Relaxed structures from a DFT study of VSi2 (P6222); C40 structure, in shear on (0001) along [-12-10]

They can include metastable forms, forms that only their symmetry keeps from distorting, and reference structures, such as a clean host or a free molecule. Many lattices were held, and may come from another functional.

The crystal (VSi2), relaxed in r2SCAN with its shear strain held at 1.4% and its other strains free:
{"group": "C2", "cell": {"a": 4.531, "b": 7.848, "c": 6.325, "beta": 90.8}, "sites": [["Si", "2b", 0, 0.1616, 0.5], ["Si", "2b", 0, 0.8364, 0.5], ["Si", "4c", 0.2424, 0.0818, 0.1667], ["Si", "4c", 0.2453, 0.9192, 0.8334], ["V", "2b", 0, 0.4991, 0.5], ["V", "4c", 0.2486, 0.7505, 0.1667]]}

The crystal (VSi2), relaxed in r2SCAN with its shear strain held at 3.5% and its other strains free:
{"group": "C2", "cell": {"a": 4.53, "b": 7.845, "c": 6.332, "beta": 92.0}, "sites": [["Si", "2a", 0, 0.1601, 0], ["Si", "2a", 0, 0.8348, 0], ["Si", "4c", 0.2402, 0.0825, 0.6667], ["Si", "4c", 0.2477, 0.9199, 0.3334], ["V", "2a", 0, 0.4977, 0], ["V", "4c", 0.2465, 0.7512, 0.6666]]}

The crystal (VSi2), relaxed in r2SCAN with its shear strain held at 7% and its other strains free:
{"group": "C2", "cell": {"a": 4.528, "b": 7.841, "c": 6.353, "beta": 94.0}, "sites": [["Si", "2a", 0, 0.1579, 0], ["Si", "2a", 0, 0.832, 0], ["Si", "4c", 0.2371, 0.0838, 0.6666], ["Si", "4c", 0.2483, 0.4211, 0.6664], ["V", "2a", 0, 0.4955, 0], ["V", "4c", 0.2431, 0.7524, 0.6664]]}

The crystal (VSi2), relaxed in r2SCAN with its shear strain held at 10.5% and its other strains free:
{"group": "C2", "cell": {"a": 4.525, "b": 7.834, "c": 6.388, "beta": 95.97}, "sites": [["Si", "2a", 0, 0.1558, 0], ["Si", "2a", 0, 0.829, 0], ["Si", "4c", 0.2346, 0.085, 0.6666], ["Si", "4c", 0.2444, 0.4223, 0.6661], ["V", "2a", 0, 0.4933, 0], ["V", "4c", 0.2398, 0.7536, 0.6661]]}

The crystal (VSi2), relaxed in r2SCAN with its shear strain held at 14% and its other strains free:
{"group": "C2", "cell": {"a": 4.519, "b": 7.826, "c": 6.439, "beta": 97.9}, "sites": [["Si", "2a", 0, 0.1539, 0], ["Si", "2a", 0, 0.8259, 0], ["Si", "4c", 0.2328, 0.0864, 0.6664], ["Si", "4c", 0.2408, 0.4235, 0.6657], ["V", "2a", 0, 0.4913, 0], ["V", "4c", 0.2371, 0.7546, 0.6662]]}

The crystal (VSi2), relaxed in r2SCAN with its shear strain held at 17.5% and its other strains free:
{"group": "C2", "cell": {"a": 4.515, "b": 7.818, "c": 6.506, "beta": 99.79}, "sites": [["Si", "2a", 0, 0.152, 0], ["Si", "2a", 0, 0.8228, 0], ["Si", "4c", 0.2318, 0.088, 0.6661], ["Si", "4c", 0.2377, 0.4243, 0.6651], ["V", "2a", 0, 0.4891, 0], ["V", "4c", 0.2347, 0.7557, 0.6667]]}

The crystal (VSi2), relaxed in r2SCAN with its shear strain held at 21% and its other strains free:
{"group": "C2", "cell": {"a": 4.505, "b": 7.811, "c": 6.586, "beta": 101.63}, "sites": [["Si", "2b", 0, 0.1493, 0.5], ["Si", "2b", 0, 0.8201, 0.5], ["Si", "4c", 0.2262, 0.0903, 0.1655], ["Si", "4c", 0.2303, 0.4244, 0.1647], ["V", "2b", 0, 0.4866, 0.5], ["V", "4c", 0.2263, 0.7573, 0.1713]]}

The crystal (VSi2), relaxed in r2SCAN with its shear strain held at 19.25% and its other strains free:
{"group": "C2", "cell": {"a": 4.51, "b": 7.812, "c": 6.548, "beta": 100.71}, "sites": [["Si", "2b", 0, 0.1509, 0.5], ["Si", "2b", 0, 0.8214, 0.5], ["Si", "4c", 0.2302, 0.089, 0.1659], ["Si", "4c", 0.2352, 0.4245, 0.1648], ["V", "2b", 0, 0.4881, 0.5], ["V", "4c", 0.2322, 0.7564, 0.1683]]}

The crystal (VSi2), relaxed in r2SCAN with its shear strain held at 24.5% and its other strains free:
{"group": "C2", "cell": {"a": 4.536, "b": 7.839, "c": 6.618, "beta": 103.54}, "sites": [["Si", "2a", 0, 0.1535, 0], ["Si", "2a", 0, 0.8251, 0], ["Si", "4c", 0.1783, 0.4182, 0.6653], ["Si", "4c", 0.1786, 0.0955, 0.6706], ["V", "2a", 0, 0.4928, 0], ["V", "4c", 0.1751, 0.7506, 0.6739]]}

The crystal (VSi2), relaxed in r2SCAN with its shear strain held at 20.09% and its other strains free:
{"group": "C2", "cell": {"a": 4.508, "b": 7.81, "c": 6.567, "beta": 101.16}, "sites": [["Si", "2a", 0, 0.1507, 0], ["Si", "2a", 0, 0.8211, 0], ["Si", "4c", 0.2277, 0.0892, 0.6659], ["Si", "4c", 0.2322, 0.4244, 0.6647], ["V", "2a", 0, 0.4881, 0], ["V", "4c", 0.2282, 0.7565, 0.6694]]}

The crystal (VSi2), relaxed in PBEsol with its shear strain held at 1.4% and its other strains free:
{"group": "C2", "cell": {"a": 4.525, "b": 7.837, "c": 6.326, "beta": 90.8}, "sites": [["Si", "2a", 0, 0.1622, 0], ["Si", "2a", 0, 0.8358, 0], ["Si", "4c", 0.2433, 0.0821, 0.6667], ["Si", "4c", 0.2463, 0.9189, 0.3334], ["V", "2a", 0, 0.499, 0], ["V", "4c", 0.2485, 0.7505, 0.6667]]}

The crystal (VSi2), relaxed in PBEsol with its shear strain held at 3.5% and its other strains free:
{"group": "C2", "cell": {"a": 4.524, "b": 7.835, "c": 6.332, "beta": 92.0}, "sites": [["Si", "2a", 0, 0.1607, 0], ["Si", "2a", 0, 0.8341, 0], ["Si", "4c", 0.2411, 0.0829, 0.6667], ["Si", "4c", 0.2487, 0.9197, 0.3335], ["V", "2a", 0, 0.4977, 0], ["V", "4c", 0.2464, 0.7512, 0.6666]]}

The crystal (VSi2), relaxed in PBEsol with its shear strain held at 7% and its other strains free:
{"group": "C2", "cell": {"a": 4.523, "b": 7.832, "c": 6.352, "beta": 94.0}, "sites": [["Si", "2a", 0, 0.1583, 0], ["Si", "2a", 0, 0.8313, 0], ["Si", "4c", 0.2379, 0.0842, 0.6667], ["Si", "4c", 0.2473, 0.4209, 0.6663], ["V", "2a", 0, 0.4953, 0], ["V", "4c", 0.2431, 0.7524, 0.6664]]}

The crystal (VSi2), relaxed in PBEsol with its shear strain held at 10.5% and its other strains free:
{"group": "C2", "cell": {"a": 4.521, "b": 7.826, "c": 6.386, "beta": 95.97}, "sites": [["Si", "2b", 0, 0.1562, 0.5], ["Si", "2b", 0, 0.8283, 0.5], ["Si", "4c", 0.2353, 0.0855, 0.1666], ["Si", "4c", 0.2435, 0.4221, 0.166], ["V", "2b", 0, 0.4931, 0.5], ["V", "4c", 0.2399, 0.7536, 0.1662]]}

The crystal (VSi2), relaxed in PBEsol with its shear strain held at 14% and its other strains free:
{"group": "C2", "cell": {"a": 4.518, "b": 7.821, "c": 6.435, "beta": 97.91}, "sites": [["Si", "2a", 0, 0.1541, 0], ["Si", "2a", 0, 0.8252, 0], ["Si", "4c", 0.2334, 0.087, 0.6665], ["Si", "4c", 0.2401, 0.4233, 0.6656], ["V", "2a", 0, 0.4907, 0], ["V", "4c", 0.237, 0.7547, 0.6663]]}

The crystal (VSi2), relaxed in PBEsol with its shear strain held at 17.5% and its other strains free:
{"group": "C2", "cell": {"a": 4.515, "b": 7.811, "c": 6.499, "beta": 99.81}, "sites": [["Si", "2a", 0, 0.1519, 0], ["Si", "2a", 0, 0.8221, 0], ["Si", "4c", 0.2323, 0.0887, 0.6663], ["Si", "4c", 0.2372, 0.4242, 0.6651], ["V", "2a", 0, 0.4884, 0], ["V", "4c", 0.2348, 0.7558, 0.6667]]}

The crystal (VSi2), relaxed in PBEsol with its shear strain held at 21% and its other strains free:
{"group": "C2", "cell": {"a": 4.51, "b": 7.807, "c": 6.573, "beta": 101.66}, "sites": [["Si", "2a", 0, 0.1493, 0], ["Si", "2a", 0, 0.8196, 0], ["Si", "4c", 0.2263, 0.0909, 0.6656], ["Si", "4c", 0.2293, 0.4243, 0.6647], ["V", "2a", 0, 0.4861, 0], ["V", "4c", 0.2255, 0.7573, 0.6711]]}

The crystal (VSi2), relaxed in PBEsol with its shear strain held at 19.25% and its other strains free:
{"group": "C2", "cell": {"a": 4.511, "b": 7.808, "c": 6.539, "beta": 100.73}, "sites": [["Si", "2a", 0, 0.1508, 0], ["Si", "2a", 0, 0.8207, 0], ["Si", "4c", 0.2309, 0.0897, 0.6661], ["Si", "4c", 0.2349, 0.4245, 0.6649], ["V", "2a", 0, 0.4873, 0], ["V", "4c", 0.2323, 0.7565, 0.6679]]}

The crystal (VSi2), relaxed in PBEsol with its shear strain held at 24.5% and its other strains free:
{"group": "C2", "cell": {"a": 4.539, "b": 7.827, "c": 6.611, "beta": 103.55}, "sites": [["Si", "2a", 0, 0.1536, 0], ["Si", "2a", 0, 0.8246, 0], ["Si", "4c", 0.1792, 0.4184, 0.6655], ["Si", "4c", 0.1798, 0.0956, 0.6703], ["V", "2a", 0, 0.4922, 0], ["V", "4c", 0.1756, 0.7508, 0.674]]}

The crystal (VSi2), relaxed in PBEsol with its shear strain held at 19.98% and its other strains free:
{"group": "C2", "cell": {"a": 4.511, "b": 7.806, "c": 6.554, "beta": 101.12}, "sites": [["Si", "2a", 0, 0.1506, 0], ["Si", "2a", 0, 0.8205, 0], ["Si", "4c", 0.2285, 0.0899, 0.6661], ["Si", "4c", 0.232, 0.4243, 0.6647], ["V", "2a", 0, 0.4872, 0], ["V", "4c", 0.2286, 0.7566, 0.6691]]}

The crystal (VSi2), relaxed in RPBE with its shear strain held at 1.4% and its other strains free:
{"group": "C2", "cell": {"a": 4.589, "b": 7.947, "c": 6.398, "beta": 90.8}, "sites": [["Si", "2a", 0, 0.1617, 0], ["Si", "2a", 0, 0.8365, 0], ["Si", "4c", 0.2425, 0.0818, 0.6667], ["Si", "4c", 0.2453, 0.9192, 0.3334], ["V", "2a", 0, 0.499, 0], ["V", "4c", 0.2486, 0.7505, 0.6667]]}

The crystal (VSi2), relaxed in RPBE with its shear strain held at 3.5% and its other strains free:
{"group": "C2", "cell": {"a": 4.588, "b": 7.946, "c": 6.405, "beta": 92.0}, "sites": [["Si", "2b", 0, 0.1602, 0.5], ["Si", "2b", 0, 0.8349, 0.5], ["Si", "4c", 0.2404, 0.0825, 0.1667], ["Si", "4c", 0.2476, 0.9199, 0.8335], ["V", "2b", 0, 0.4977, 0.5], ["V", "4c", 0.2465, 0.7512, 0.1666]]}

The crystal (VSi2), relaxed in RPBE with its shear strain held at 7% and its other strains free:
{"group": "C2", "cell": {"a": 4.587, "b": 7.941, "c": 6.427, "beta": 94.0}, "sites": [["Si", "2a", 0, 0.158, 0], ["Si", "2a", 0, 0.832, 0], ["Si", "4c", 0.2372, 0.0838, 0.6667], ["Si", "4c", 0.2484, 0.4211, 0.6663], ["V", "2a", 0, 0.4956, 0], ["V", "4c", 0.2433, 0.7524, 0.6665]]}

The crystal (VSi2), relaxed in RPBE with its shear strain held at 10.5% and its other strains free:
{"group": "C2", "cell": {"a": 4.584, "b": 7.935, "c": 6.462, "beta": 95.97}, "sites": [["Si", "2a", 0, 0.156, 0], ["Si", "2a", 0, 0.8293, 0], ["Si", "4c", 0.2349, 0.085, 0.6666], ["Si", "4c", 0.2448, 0.4222, 0.666], ["V", "2a", 0, 0.4933, 0], ["V", "4c", 0.2401, 0.7535, 0.6662]]}

The crystal (VSi2), relaxed in RPBE with its shear strain held at 14% and its other strains free:
{"group": "C2", "cell": {"a": 4.582, "b": 7.929, "c": 6.514, "beta": 97.9}, "sites": [["Si", "2b", 0, 0.1542, 0.5], ["Si", "2b", 0, 0.8263, 0.5], ["Si", "4c", 0.2334, 0.0864, 0.1664], ["Si", "4c", 0.2415, 0.4232, 0.1655], ["V", "2b", 0, 0.4911, 0.5], ["V", "4c", 0.2374, 0.7546, 0.1663]]}

The crystal (VSi2), relaxed in RPBE with its shear strain held at 17.5% and its other strains free:
{"group": "C2", "cell": {"a": 4.578, "b": 7.92, "c": 6.582, "beta": 99.79}, "sites": [["Si", "2b", 0, 0.1523, 0.5], ["Si", "2b", 0, 0.8232, 0.5], ["Si", "4c", 0.2325, 0.0881, 0.1661], ["Si", "4c", 0.2387, 0.4241, 0.165], ["V", "2b", 0, 0.4889, 0.5], ["V", "4c", 0.2353, 0.7556, 0.1668]]}

The crystal (VSi2), relaxed in RPBE with its shear strain held at 21% and its other strains free:
{"group": "C2", "cell": {"a": 4.573, "b": 7.913, "c": 6.66, "beta": 101.64}, "sites": [["Si", "2b", 0, 0.1498, 0.5], ["Si", "2b", 0, 0.8211, 0.5], ["Si", "4c", 0.2263, 0.0902, 0.1657], ["Si", "4c", 0.2303, 0.4239, 0.1643], ["V", "2b", 0, 0.4869, 0.5], ["V", "4c", 0.2255, 0.757, 0.1713]]}

The crystal (VSi2), relaxed in RPBE with its shear strain held at 19.25% and its other strains free:
{"group": "C2", "cell": {"a": 4.574, "b": 7.915, "c": 6.624, "beta": 100.71}, "sites": [["Si", "2b", 0, 0.1511, 0.5], ["Si", "2b", 0, 0.8219, 0.5], ["Si", "4c", 0.2314, 0.089, 0.1659], ["Si", "4c", 0.2366, 0.4243, 0.1647], ["V", "2b", 0, 0.4878, 0.5], ["V", "4c", 0.2333, 0.7563, 0.168]]}

The crystal (VSi2), relaxed in RPBE with its shear strain held at 24.5% and its other strains free:
{"group": "C2", "cell": {"a": 4.601, "b": 7.946, "c": 6.696, "beta": 103.54}, "sites": [["Si", "2a", 0, 0.1531, 0], ["Si", "2a", 0, 0.8262, 0], ["Si", "4c", 0.1768, 0.0962, 0.6708], ["Si", "4c", 0.1775, 0.4174, 0.665], ["V", "2a", 0, 0.4927, 0], ["V", "4c", 0.1748, 0.7503, 0.6754]]}

The crystal (VSi2), relaxed in RPBE with its shear strain held at 19.95% and its other strains free:
{"group": "C2", "cell": {"a": 4.574, "b": 7.913, "c": 6.639, "beta": 101.08}, "sites": [["Si", "2a", 0, 0.1509, 0], ["Si", "2a", 0, 0.8217, 0], ["Si", "4c", 0.2294, 0.0893, 0.6659], ["Si", "4c", 0.2342, 0.4241, 0.6645], ["V", "2a", 0, 0.4877, 0], ["V", "4c", 0.2301, 0.7564, 0.669]]}
